Computed values

compound  space group  system  theory  remark  result
Cu2NiGeO4  Fmm2  -  r2SCAN+U  -  mean Bader charge (Cu) 0.74 e; mean Bader charge (Ni) 1.20 e; mean Bader charge (Ge) 2.39 e; mean Bader charge (O) -1.27 e
K3Mg2F7  I4/mmm  -  r2SCAN  -  distance to the next valence band 0.00 eV
ScVRu  Cmcm  -  r2SCAN  -  mean Bader charge (Sc) 1.45 e; mean Bader charge (V) 0.35 e; mean Bader charge (Ru) -1.80 e
CrSbS2  R-3m  -  r2SCAN  metallic, and in good metals electrons carry most of the heat  bulk over shear modulus 3.01; longitudinal sound speed 4.87 km/s; transverse sound speed 2.34 km/s; mean sound speed 2.63 km/s; Debye temperature 284 K; minimum lattice thermal conductivity 0.70 W/(m K)
La8RuAu2  C2/m  -  r2SCAN  -  elastic constant (C46) 2.8 GPa
Ca2LaNi6Zn9  P6/mmm  -  r2SCAN  -  reflectance (450 nm) 48 %; reflectance (550 nm) 56 %; reflectance (633 nm) 57 %; reflectance (650 nm) 58 %
CaSc2PaS6  R3  -  r2SCAN  -  site moments (Pa) 0.91 μB
La2Mn3IrSi4  P-4m2  -  r2SCAN  -  electrons per atom (filled shells, Ir 5d) 8.1; band centre from the Fermi level (filled shells, Ir 5d) -3.47 eV; electrons per atom (filled shells, Si 3p) 3.1; band centre from the Fermi level (filled shells, Si 3p) -3.46 eV
SrGaAlTe4  P4/nbm  -  r2SCAN+rVV10  -  electron mass (in the ab plane) 0.28 m_e; electron mass (along c) 0.24 m_e
Ra4LaIr3O12  C2/m  -  r2SCAN  -  volume 15.8 Å³/atom
Pt5Cu2  C2/c  -  r2SCAN  -  formation energy -0.07 eV/atom
C20H22CuN4O8  P-1  -  HSE06  -  calculated least direct gap 3.31 eV
La5Ru2Sb  I4/mcm  99Ru Mössbauer spectroscopy  r2SCAN  -  isomer shift against Ru metal (Ru) 0.20 mm/s; quadrupole coupling (Ru) -0.16 mm/s; field gradient Vzz (Ru) -2.12 ×10²¹ V/m²; field gradient's asymmetry (Ru) 0.43
BaIr3Ge2  P6/mmm  -  r2SCAN  -  mean Bader basin volume (Ba) 22.3 Å³; mean Bader basin volume (Ir) 20.5 Å³; mean Bader basin volume (Ge) 13.3 Å³
RbTiI3  P1  -  HSE06  -  sizes of the largest moments within atomic spheres (Ti) 1.65 μB
PbMgCdO4  Imma  -  r2SCAN  -  electron mass (along c) 0.22 m_e; electron mass (along a) 0.24 m_e; electron mass (along b) 0.26 m_e
BaCe2PdS5  I4/mcm  -  r2SCAN  -  magnetic moment 0.00 μB/atom
Hf2ZrRhAu2Al3  Amm2  -  r2SCAN  -  mean Bader charge (Hf) 1.72 e; mean Bader charge (Zr) 1.67 e; mean Bader charge (Rh) -3.65 e; mean Bader charge (Au) -2.97 e; mean Bader charge (Al) 1.50 e
TaVAl  Imma  -  r2SCAN  -  formation energy -0.25 eV/atom
Remeika phase La3Ir4Sn13  -  -  r2SCAN  -  density 9.57 g/cm³
Ca2Pd3CuGe4  P-4m2  -  r2SCAN  -  states at the Fermi level 0.44 per eV per atom
Sc3Ru3GeP2  P-62m  -  r2SCAN  -  wavelength (dip in reflectance) 550 nm; reflectance (dip in reflectance) 43 %
NbNiB  C2/m  -  r2SCAN  -  mean Bader charge (Nb) 1.33 e; mean Bader charge (Ni) -0.43 e; mean Bader charge (B) -0.91 e
BaRuIrB2  I-4m2  -  r2SCAN  -  states at the Fermi level 0.52 per eV per atom
Sr5Au2Bi  I4/mcm  -  r2SCAN  -  magnetisation 0.016 T; spin polarisation at Fermi level 19 %
Y2MgRu2  P4/mbm  -  r2SCAN  -  mean Bader basin volume (Y) 16.3 Å³; mean Bader basin volume (Mg) 7.9 Å³; mean Bader basin volume (Ru) 32.4 Å³
TbY3S6  P2_1/m  -  r2SCAN  -  volume 23.3 Å³/atom
NaSCN  Pnma  -  r2SCAN  -  elastic constant (C11) 32.3 GPa; elastic constant (C12) 10.9 GPa; elastic constant (C13) 11.3 GPa; elastic constant (C22) 27.3 GPa; elastic constant (C23) 11.2 GPa; elastic constant (C33) 29.3 GPa
CuC4N2H4Cl2  C2/m  -  r2SCAN+rVV10  -  electrons per atom (filled shells, Cu 3d) 9.3; band centre from the valence band top (filled shells, Cu 3d) -2.16 eV; electrons per atom (filled shells, C 2p) 2.4; band centre from the valence band top (filled shells, C 2p) -5.52 eV; electrons per atom (filled shells, N 2p) 3.2; band centre from the valence band top (filled shells, N 2p) -5.28 eV
Sr5InAl8  R-3m  -  r2SCAN  -  interband ε2 (3 eV) 13; interband ε2 (5 eV) 4.6
Y2RhGa3  Cm  -  r2SCAN  -  reflectance (450 nm) 48 %; reflectance (550 nm) 49 %; reflectance (633 nm) 55 %; reflectance (650 nm) 56 %
La2AuZn3  Pmm2  -  r2SCAN  -  colour CIELAB (L*) 83; colour CIELAB (a*) -4; colour CIELAB (b*) 10; colour CIELAB (C*) 10